PBEsol run on wurtzite AlN with Ca on 8.33% of the cation sites and Zr on 8.33% of the cation sites, (0001) film at +2% biaxial strain, one quasi-random Al40Ca4Zr4N48 cell, lowest unconstrained path found for polarization reversal in 48 formula units (remark: not checked against measurements) finished: energy barrier to polarisation reversal, ΔE_b = 58.8 meV per formula unit
LDA run on Mg-doped wurtzite BeO with Mg on 8.33% of cation sites, zero stress, single Be44Mg4O48 SQS, homogeneous polarization switching via the nonpolar h-BN-like phase (remark: not checked against measurements) finished: energy barrier to polarisation reversal, ΔE_b = 299.0 meV per formula unit, ΔE(reversed − initial), same dopant site occupancy = 0.3 meV per formula unit
HSE06 on r2SCAN+rVV10 geometries run on La- and F-doped o-Hf0.5Zr0.5O2 (Pca2₁), La on 3.12% of cation sites and F on 1.56% of anion sites, zero stress, one Zr16Hf15LaO63F SQS supercell, coherent switching path through the t-phase (remark: not checked against measurements) finished: energy barrier to polarisation reversal, ΔE_b = 54.3 meV per formula unit
r2SCAN+rVV10 run on polar orthorhombic (Pca21) HfO2 with Mg on 3.12% of the cation sites and Nb on 6.25% of the cation sites, stress-free, one quasi-random Hf29Nb2MgO64 cell, uniform polarization reversal with oxygen crossing the cation planes, through Pbcm (remark: not checked against measurements) finished: energy barrier to polarisation reversal, ΔE_b = 158.4 meV per formula unit, ΔE(reversed − initial), same dopant site occupancy = -1.6 meV per formula unit, P_sp (half the switching charge along c) = 68.4 μC/cm2
PBEsol run on polar orthorhombic (Pca21) Hf0.5Zr0.5O2 with Tb on 6.25% of the cation sites and compensating vacancies on 1.56% of the O sites, stress-free, one quasi-random Hf15Zr15Tb2O63 cell, uniform polarization reversal with oxygen crossing the cation planes, through Pbcm (remark: not checked against measurements) finished: energy barrier to polarisation reversal, ΔE_b = 145.9 meV per formula unit, ΔE(reversed − initial), same dopant site occupancy = 3.5 meV per formula unit, P_sp (half the switching charge along c) = 66.2 μC/cm2
HSE06 on r2SCAN+rVV10 geometries run on Pca2₁ HfO2 with an uncompensated oxygen-vacancy concentration of 3.12% of the O sublattice, (001) film, in-plane strain +2% (biaxial), Hf32O62 cell, uniform P → −P via Pbcm, O ions crossing cation planes (remark: not checked against measurements) finished: energy barrier to polarisation reversal, ΔE_b = 182.5 meV per formula unit
r2SCAN+rVV10 run on Pca2₁ Hf0.5Zr0.5O2 with 6.25% Mg on cation sites, compensated by vacancies on 3.12% of O sites, (001) film, equibiaxial strain -2%, one SQS realization (Hf15Zr15Mg2O62), lowest unconstrained path found for polarization switching in 32 f.u. (remark: not checked against measurements) finished: energy barrier to polarisation reversal, ΔE_b = 27.9 meV per formula unit
PBEsol run on In-doped wurtzite GaN with In on 16.7% of cation sites, (0001) film, equibiaxial strain -1%, one SQS realization (Ga40In8N48), lowest unconstrained path found for polarization switching in 48 f.u. (remark: not checked against measurements) finished: energy barrier to polarisation reversal, ΔE_b = 115.3 meV per formula unit
r2SCAN run on Pca2₁ Hf0.5Zr0.5O2 with 12.5% Tb on cation sites, compensated by vacancies on 3.12% of O sites, zero pressure, single Hf14Zr14Tb4O62 SQS realization, lowest switching path found with all atoms free to move independently, 32 f.u. (remark: not checked against measurements) finished: energy barrier to polarisation reversal, ΔE_b = 66.5 meV per formula unit
r2SCAN run on Pca2₁ HfO2 with 6.25% Er on cation sites, compensated by vacancies on 1.56% of O sites, (001) film, equibiaxial strain -2%, one SQS realization (Hf30Er2O63), lowest unconstrained path found for polarization switching in 32 f.u. (remark: not checked against measurements; the path passes a structure below both polar states) finished: energy barrier to polarisation reversal, ΔE_b = 29.2 meV per formula unit
PBEsol run on Ti-doped polar orthorhombic HfO2 (Pca2₁) with Ti on 12.5% of cation sites, (111)-oriented film at 0% epitaxial strain, biaxial, one Hf28Ti4O64 special quasirandom structure, uniform switching through the Pbcm phase, oxygen ions passing through the cation planes (remark: not checked against measurements) finished: energy barrier to polarisation reversal, ΔE_b = 136.7 meV per formula unit, ΔE(reversed − initial), same dopant site occupancy = -0.1 meV per formula unit, P_sp (half the switching charge along c) = 69.1 μC/cm2
HSE06 on r2SCAN+rVV10 geometries run on wurtzite ZnO with Zr on 2.08% of the cation sites and compensating vacancies on 2.08% of the cation sites, stress-free, one quasi-random Zn46ZrO48 cell, lowest unconstrained path found for polarization reversal in 48 formula units (remark: not checked against measurements) finished: energy barrier to polarisation reversal, ΔE_b = 42.7 meV per formula unit
r2SCAN run on polar orthorhombic (Pca21) Hf0.5Zr0.5O2 with Y on 6.25% of the cation sites and Ta on 6.25% of the cation sites, (001) film at 0% biaxial strain, one quasi-random Hf14Zr14Y2Ta2O64 cell, uniform polarization reversal with the polar and spacer layers swapping roles (remark: not checked against measurements) finished: energy barrier to polarisation reversal, ΔE_b = 51.4 meV per formula unit, ΔE(reversed − initial), same dopant site occupancy = -2.6 meV per formula unit, P_sp (half the switching charge along c) = 51.0 μC/cm2
r2SCAN run on Ca-Ti co-doped wurtzite AlN with 8.33% Ca and 8.33% Ti on the cation sites, (0001) film, equibiaxial strain -2%, one SQS realization (Al40Ca4Ti4N48), lowest unconstrained path found for polarization switching in 48 f.u. (remark: not checked against measurements) finished: energy barrier to polarisation reversal, ΔE_b = 84.7 meV per formula unit
HSE06 on r2SCAN+rVV10 geometries run on Ca-Hf co-doped wurtzite GaN with 16.7% Ca and 16.7% Hf on the cation sites, biaxially strained (+2%) (0001) film, single Ga32Ca8Hf8N48 SQS, coherent polarization reversal through the layered hexagonal phase (remark: not checked against measurements) finished: energy barrier to polarisation reversal, ΔE_b = 264.9 meV per formula unit
PBEsol run on wurtzite ZnO with Ca on 8.33% of the cation sites, (0001) film at 0% biaxial strain, one quasi-random Zn44Ca4O48 cell, uniform polarization reversal through the layered hexagonal structure (remark: not checked against measurements) finished: energy barrier to polarisation reversal, ΔE_b = 217.2 meV per formula unit, ΔE(reversed − initial), same dopant site occupancy = 0.0 meV per formula unit, P_sp (half the switching charge along c) = 81.4 μC/cm2
LDA run on polar o-HfO2 co-doped on the cation sublattice with Sr (3.12%) and Ta (6.25%), zero pressure, single Hf29Ta2SrO64 SQS realization, lowest switching path found with all atoms free to move independently, 32 f.u. (remark: not checked against measurements) finished: energy barrier to polarisation reversal, ΔE_b = 57.1 meV per formula unit
PBEsol run on Mg-Zr co-doped wurtzite GaN with 8.33% Mg and 8.33% Zr on the cation sites, (0001) film, equibiaxial strain -2%, one SQS realization (Ga40Mg4Zr4N48), lowest unconstrained path found for polarization switching in 48 f.u. (remark: not checked against measurements) finished: energy barrier to polarisation reversal, ΔE_b = 104.9 meV per formula unit
HSE06 on r2SCAN+rVV10 geometries run on Pca2₁ Hf0.5Zr0.5O2 with 3.12% Sr on cation sites, compensated by vacancies on 1.56% of O sites, (111) film, equibiaxial strain +3%, one SQS realization (Zr16Hf15SrO63), lowest unconstrained path found for polarization switching in 32 f.u. (remark: not checked against measurements; the saddle is unconfirmed) finished: energy barrier to polarisation reversal, ΔE_b = 10.3 meV per formula unit
PBEsol run on Cd-doped wurtzite ZnO with Cd on 25% of cation sites, biaxially strained (-3%) (0001) film, single Zn36Cd12O48 SQS, coherent polarization reversal through the layered hexagonal phase (remark: not checked against measurements) finished: energy barrier to polarisation reversal, ΔE_b = 322.8 meV per formula unit, ΔE(reversed − initial), same dopant site occupancy = 0.8 meV per formula unit, P_sp (half the switching charge along c) = 93.3 μC/cm2
r2SCAN run on Ca-Ge co-doped wurtzite AlN with 4.17% Ca and 4.17% Ge on the cation sites, zero stress, single Al44Ca2Ge2N48 SQS, homogeneous polarization switching via the nonpolar h-BN-like phase (remark: not checked against measurements) finished: energy barrier to polarisation reversal, ΔE_b = 255.7 meV per formula unit, ΔE(reversed − initial), same dopant site occupancy = 2.9 meV per formula unit, P_sp (half the switching charge along c) = 132.7 μC/cm2
r2SCAN+rVV10 run on Pca2₁ Hf0.5Zr0.5O2 with 3.12% Ba on cation sites, compensated by vacancies on 1.56% of O sites, (001) film, +2% biaxial strain, Zr16Hf15BaO63 SQS cell, homogeneous polarization switching via the tetragonal phase (remark: not checked against measurements; the tetragonal structure is no minimum here, so the path may pass by others) finished: energy barrier to polarisation reversal, ΔE_b = 51.4 meV per formula unit, ΔE(reversed − initial), same dopant site occupancy = 40.8 meV per formula unit, P_sp (half the switching charge along c) = 40.2 μC/cm2
r2SCAN+rVV10 run on noncentrosymmetric orthorhombic Pca2₁ polymorph of Hf0.5Zr0.5O2, biaxially strained (-3%) (011) film, single Hf16Zr16O64 SQS, coherent polarization reversal by exchange of the polar and nonpolar spacer layers (remark: not checked against measurements) finished: energy barrier to polarisation reversal, ΔE_b = 43.6 meV per formula unit, P_sp (half the switching charge along c) = 58.8 μC/cm2, spontaneous polarization in the film thickness direction = 42.8 μC/cm2
r2SCAN run on In-doped wurtzite GaN with In on 8.33% of cation sites, (0001) film, equibiaxial strain -1%, one SQS realization (Ga44In4N48), lowest unconstrained path found for polarization switching in 48 f.u. (remark: not checked against measurements) finished: energy barrier to polarisation reversal, ΔE_b = 117.6 meV per formula unit